Calculated properties

Calculations on monoclinic ordered Hf0.5Zr0.5O2 [P2_1/m] with PBEsol yield a unit-cell parameter a of 5.161 angstrom, a lattice parameter b of 3.575 angstrom, a unit-cell parameter c of 7.149 angstrom, a volumetric mass density of 8.403 g/cm3, a mean nearest-neighbour distance of 2.069 angstrom and a conventional-cell β of 90.00 degrees. Calculations on rhombohedral ordered Hg0.4Zn0.6S [R3m] with PBEsol yield a unit-cell parameter a of 3.909 angstrom, a unit-cell parameter c of 48.77 angstrom, a volumetric mass density of 5.848 g/cm3, a mean nearest-neighbour distance of 2.372 angstrom and a shortest nearest-neighbor distance of 2.302 angstrom. Calculations on substitutional O on the F site (site 2 of 4) in monoclinic NiMg3F8 [P2/m] (12.5% O substitution) with PBEsol yield a unit-cell parameter a of 4.635 angstrom, a lattice parameter b of 3.068 angstrom, a unit-cell parameter c of 9.319 angstrom, an average distance from the dopant site to its 3 nearest neighbors of 2.012 angstrom and a change in cell volume per atom of 1.190 %. Calculations on substitutional Se on the Bi site in rhombohedral BiCo2Zr2Sb [R3m] (sublattice concentration 1/4) with PBE yield a unit-cell parameter a of 4.325 angstrom, a unit-cell parameter c of 21.23 angstrom, an average distance from the dopant site to its 4 nearest neighbors of 2.595 angstrom and a change in cell volume per atom of -1.888 %.